{"compound": "a single Ni adatom on Cu(111) under 1.5% of biaxial tension", "method": "r2SCAN+rVV10", "remark": "not checked against measurements", "ΔE_hop, easy direction [eV]": 0.057}